Calculated properties

| crystal | space group | theory | bulk elastic modulus [GPa] |
|---|---|---|---|
| orthorhombic intermetallic YScNi2Zn | #44 | MACE-MPA-0 (machine-learned potential) | 91 |
| orthorhombic Zr3GeO | #63 | SevenNet-0 (machine-learned potential) | 157 |
| orthorhombic cobalt magnesium silicide Co2MgSi | #71 | HSE06 | 191 |
| tetragonal silver tin antimonide AgSn4Sb5 | #139 | PBEsol | 61 |
| tetragonal MgHg4STe4 | #119 | PBEsol | 43 |
| trigonal intermetallic FeCo2Ni | #156 | MEAM (force field) | 198 |
| triclinic gold indium silicide Au4InSi | #2 | PBEsol | 68 |
| orthorhombic intermetallic TaMo5W3 | #44 | EAM (force field) | 280 |